Simulation summary

A pair made of a carbon-for-nitrogen substitution and hydrogen in an interstitial position in cubic BN (charge -1, spin 1/2, about Cs symmetry, nucleus: N with 4 B at 1.55 to 1.56 Å, 3.61 Å from the atom with the most spin, mean of 2 alike) was studied in r2SCAN on HSE06 geometries (remark: this charge is never the stable one; in a test radical the isotropic part was over 25% off the all-electron value), where its isotropic hyperfine parameter A_iso of ¹⁴N equals 16.0 MHz and its nitrogen-14 anisotropic hyperfine parameter (A∥ − a)/2 equals 0.45 MHz. Ge on Al's site next to Ge on Al's site in wurtzite AlN [P63mc] (charge +1, spin 1/2, about Cs symmetry, nucleus: N with 3 Al at 1.87 to 1.91 Å and 1 Ge at 1.96 Å, 1.96 Å from the atom with the most spin) was studied in DD-PBE0 on HSE06 geometries (remark: this charge is never the stable one), where its isotropic hyperfine parameter A_iso of ¹⁴N equals 62.9 MHz, its nitrogen-14 anisotropic hyperfine parameter (A∥ − a)/2 equals 5.99 MHz, its ¹⁴N quadrupole coupling constant e²qQ/h equals 1.50 MHz and its spin density integrated over the atom's Voronoi cell equals 0.132 electrons. Within DD-PBE0 on HSE06 geometries, a pair made of a magnesium-for-gallium substitution and a zinc-for-gallium substitution in alpha-GaN (charge -1, spin 1/2, about C1 symmetry, nucleus: N with 2 Ga at 1.92 to 1.93 Å, 1 Zn at 2.06 Å and 1 Mg at 2.10 Å, with the most spin) is found to have an isotropic hyperfine parameter A_iso of ¹⁴N of 17.2 MHz, a nitrogen-14 anisotropic hyperfine parameter (A∥ − a)/2 of 27.0 MHz, a ¹⁴N quadrupole coupling constant e²qQ/h of 3.84 MHz and a spin density integrated over the atom's Voronoi cell of 0.567 electrons. Within HSE06, Al on Si's site next to N on O's site in Si2N2O [Cmc21] (charge 0, spin 1, about C1 symmetry, nucleus: N with 1 Si at 1.75 Å and 1 Al at 1.88 Å, part of the defect and with the most spin) is found to have an isotropic hyperfine parameter A_iso of ¹⁴N of 19.6 MHz, a nitrogen-14 anisotropic hyperfine parameter (A∥ − a)/2 of -20.6 MHz, a ¹⁴N quadrupole coupling constant e²qQ/h of -5.15 MHz, a quadrupole asymmetry parameter of 0.06, a spin density integrated over the atom's Voronoi cell of 1.672 electrons and a l = 0 projected spin population in the atom's PAW sphere of 0.035 electrons. Within DD-PBE0 on HSE06 geometries, Re on Si's site in beta-Si3N4 [P63/m] (charge 0, spin 1/2, about Cs symmetry, nucleus: N with 2 Si at 1.69 to 1.71 Å and 1 Re at 1.92 Å, 1.92 Å from the atom with the most spin, mean of 2 alike) is found to have an isotropic hyperfine parameter A_iso of ¹⁴N of 0.18 MHz, a nitrogen-14 anisotropic hyperfine parameter (A∥ − a)/2 of 5.03 MHz, a ¹⁴N quadrupole coupling constant e²qQ/h of -1.45 MHz and a spin density integrated over the atom's Voronoi cell of 0.094 electrons. Within r2SCAN on HSE06 geometries, Mg on C's site next to N on C's site in C [Fd-3m] (charge +1, spin 1, about C3v symmetry, nucleus: N with 3 C at 1.49 Å and 1 Mg at 1.80 Å, part of the defect, 3.02 Å from the atom with the most spin) (remark: in a test radical the isotropic part was over 25% off the all-electron value) is found to have an isotropic hyperfine parameter A_iso of ¹⁴N of -1.49 MHz and a nitrogen-14 anisotropic hyperfine parameter (A∥ − a)/2 of -0.02 MHz.